DFT results

ScRhCoIn (F-43m), (110) surface, 4.4 Å thick | HSE06 | calculated band gap Eg 0.00 eV
Zr2N2O (I4/mmm), (100) surface, 12.0 Å film | LDA | calculated band gap Eg 1.93 eV
ScTaCo2Bi2 (Pmn2_1), (110) surface, 7.7 Å thick | SG4 (remark: doubtful: the gap is so narrow that the bands may be crossed or inverted) | calculated band gap Eg 0.07 eV
Pd8AgGa2 (C2/m), (110) surface, 3.8 Å film | PBEsol | calculated band gap Eg 0.00 eV
Ba2CaF6 (Immm), (010) surface, 5.9 Å thick | HSE06 | calculated band gap Eg 7.48 eV
AgZnAlTe3 (P1) | LDA | calculated band gap Eg 0.48 eV
Sc2LiAgHf2Se8 (Imm2) | HSE06 | calculated band gap Eg 1.40 eV
Ti2IrSi2 (P4/mbm) | HSE06 | calculated band gap Eg 0.00 eV
Au5Sn (C2/m) | PBEsol | calculated band gap Eg 0.00 eV [lab value: Au5Sn (R32): band gap 0 eV (a metal, no gap)]
Hf2Sn3Se10 (C2/m) | HSE03 | calculated band gap Eg 0.00 eV
TaZn3 (P63/mmc), (0001) surface, 6.7 Å film | vdW-DF3-opt1 | calculated band gap Eg 0.00 eV
LaCoPdSb2 (P4/nmm), (110) surface, 6.8 Å thick | HSE12s | calculated band gap Eg 0.00 eV
Y3ScC2Se2 (P3m1), (11-20) surface, 9.1 Å thick | HISS | calculated band gap Eg 1.13 eV
Ge3Si6C (R3m) | optPBE-vdW | calculated band gap Eg 0.00 eV
Ti3PdAl2 (Cmmm), (100) surface, 5.7 Å thick | HLE17 | calculated band gap Eg 0.00 eV
MgZn4Se4Te (Cm), (010) surface, 4.1 Å film | HSE06 | calculated band gap Eg 3.48 eV
PdSn, (110) thin film, ~10 Å thick, outermost Sn replaced by Pb | HISS | calculated band gap Eg 0.00 eV
ScAl3Se4Te2 (C2) | GW (G₀W₀@r2SCAN) | calculated band gap Eg 1.31 eV
Cs2TeCl4Br2 (I4/mmm) | HSE06 | calculated band gap Eg 3.08 eV
perovskite RbMnF3 (Pm-3m) | HSE06 (remark: not the ground state) | calculated band gap Eg 4.11 eV
NiGeP3 (Cc) | PBEsol+DMFT | calculated band gap Eg 0.00 eV
In5GaP6 (C2), (100) surface, 12.3 Å thick | HSE06 | calculated band gap Eg 1.86 eV
BaAl4O7 (P6_3/m) | HISS | calculated band gap Eg 7.39 eV
AuPd2InSn2 (P-3m1), (11-20) surface, 6.8 Å thick | r2SCAN+SOC | calculated band gap Eg 0.00 eV
Sc2LiGa2 (P4/mbm) | PBEsol | calculated band gap Eg 0.00 eV
Co2Ag3Al3 (Cm), (010) surface, 5.7 Å thick | HSE03 | calculated band gap Eg 0.00 eV
ZrTiN (C2/m), (001) surface, 14.8 Å film | r2SCAN+SOC | calculated band gap Eg 0.00 eV
CaRhZn (Pnma), (110) surface, 11.1 Å film | HSE06 | calculated band gap Eg 0.00 eV
wolframite-type ScTaO4 | evGW@r2SCAN | calculated band gap Eg 6.80 eV
La2Ir (P-3m1), (10-10) surface, 10.9 Å thick | rev-vdW-DF2 | calculated band gap Eg 0.00 eV
Mn6Fe3Co2Ge (Cmmm) | optPBE-vdW | calculated band gap Eg 0.00 eV
LiCrBr4 (P2/m) | HSE06 | calculated band gap Eg 2.34 eV